Computed values

the study of a defect in HSE06 (with r2SCAN's lattice and size correction) run on monoclinic ZrO2 (space group P21/c), P on Zr's site finished: E_A − E_VBM of the defect (HSE06) = 2.88 eV, depth of the deepest CTL from the closest band edge (HSE06 hybrid functional) = 2.38 eV, HSE06 depth of the P donor level below the CBM = 2.38 eV
RPBE run on W4Mo3 (space group I4/mmm, #139) finished: E_ad of H using RPBE = -0.67 eV, E_ad of N using RPBE = -1.66 eV, RPBE adsorption energy of H relative to that of N = 0.99 eV
hybrid DFT (HSE06) run on Bi3Te2S (space group P-3m1, #164) finished: calculated min. direct gap = 0.16 eV
DFT (r2SCAN) run on Th2CN (space group R-3m, #166) finished: net magnetization = 0.00 μB/atom
PET-MAD scaled to r2SCAN, in a cluster expansion on structures that the potential relaxed and DFT didn't run on Ca2HfO4 (space group Pbam), pair: Ca Hf finished: antisite defect fraction x_AS(1000 K) from a DFT-scaled MLFF cluster expansion = 0.0 %, ordering energy from an MLIP-based cluster expansion, scaled to DFT = 136 meV/atom
r2SCAN+rVV10 run on Zn2SnGeN4 (space group Pmn21, #31) finished: calculated energy band gap = 1.01 eV
DFT (r2SCAN) run on Ho3CO2 (space group C2/c, #15) finished: formation energy = -2.47 eV/atom
G0W0 from r2SCAN (with r2SCAN's spin-orbit coupling added) run on BiOS (space group I4/mmm, #139) finished: smallest direct bandgap in single-shot GW (G₀W₀) with spin–orbit effects = 1.58 eV, lowest direct bandgap relative to the fundamental bandgap (one-shot GW with spin-orbit interaction) = 0.56 eV